Within DD-r2SCANH with spin-orbit coupling, GaHfTaO₆ (P312) is found to have a calculated band gap of 5.89 eV.